Calculated properties

compound  space group  case  theory  remark  result
Si-doped InSb (F-43m, 9.0×10²⁰ cm⁻³, 6.25% of Sb sites substituted)  -  neutral dopant repeated periodically, cell clamped at the dopant-free r2SCAN+rVV10 lattice, SO coupling ignored  HSE06 on r2SCAN geometries  this method missed its lab check  band-filling shift of the absorption edge for as many holes in the rigid bands of the dopant-free host 0.608 eV; optical hole mass with E$_F$ shifted rigidly in the undoped host bands to give the same hole count 0.393 mₑ; unscreened ħω_p (undoped host, rigid bands, same hole concentration) 1.78 eV
the reaction Ti(Cp)* + H* → Ti* + CpH* on Si/Ti-terminated C54-TiSi2(131) (axes a < b < c)  -  -  r2SCAN+rVV10//rev-vdW-DF2  this method puts whole depositions too far uphill  ΔE$_{rxn}$ (species adsorbed separately) 1.71 eV
reaction Rh(C2H4)2(acac)* → Rh(C2H4)(acac)* + C2H4* on Rh(211) precovered with 7.3 CO per nm²  -  1.78 nm² cell, acac: acetylacetonate  rev-vdW-DF2  this method missed its lab check on clean surfaces' barriers; the barrier may be far too high, as the path may not begin at the reactant's lowest pose; a lower path may have been missed; DFT didn't follow the whole path  activation energy from the adsorbed reactant 1.19 eV; energy of the activated complex relative to the reactant in the gas phase -0.41 eV
AlAs  F-43m  in shear on (110) along [001], other stresses relaxed  RPBE  the same calculation in r2SCAN missed its lab check; the crystal gives way abruptly  ideal shear strength (first maximum of the true stress) 13.0 GPa
gas-phase formation of PH$_2$SiCl$_3$ and H$_2$ from SiHCl$_3$ and PH$_3$ by protonolysis  -  -  PBE0-D3(BJ)//ωB97X-D3(BJ)  -  heat of reaction ΔH at 298 K -16.9 kJ mol⁻¹
MgO  Fm$\bar{3}$m  substitutional Pd impurity at the Mg site (Pd$_{Mg}$), total magnetization (μB): 1 for q = +1, 2 for q = 0  HISS  from an extrapolated curve; such barriers missed their lab check, and real ones can be far lower  classical barrier to hole trapping by the defect in charge state 0, from configuration-coordinate curves 0.21 eV
reaction CH3OH* → CH3* + OH* on Ru(0001) precovered with 1.3 cod per nm²  -  1.59 nm² cell, cod: 1,5-cyclooctadiene  harmonic transition-state theory on RPBE//rev-vdW-DF2  -  log10(k$_f$/s⁻¹) at 200 °C -2.3; log10(k$_f$/s⁻¹) at 300 °C 0.5; log10(k$_f$/s⁻¹) at 400 °C 2.5; 300 °C reverse rate constant per site at unit coverages, log10(k/s⁻¹) -3.2; decadic logarithm of the reactive sticking coefficient at 300 °C in the absence of blocking by the layer -16.2
amorphous Ga-Zn-O with Ga:Zn = 2:1  -  Zn atom (bonded to 4 O; 2.21 Å from the defect) at an O vacancy (charge +2; the missing O was bonded to 2 Ga and 2 Zn; nearest metals Ga at 2.1 Å, Zn at 2.2 Å, Ga at 2.4 Å, Ga at 3.5 Å and Zn at 3.5 Å)  r2SCAN  not checked against measurements; a learned potential made the glass; includes a lasting rearrangement of the glass; without the cell's charged background, about 0.2 eV higher per unit of positive charge; with the core hole its sign may differ  initial-state Zn 1s binding energy relative to the average for zinc in the defect-free film 0.24 eV; initial-state Zn 1s core-level binding energy shift relative to the same atom in the defect-free structure -0.34 eV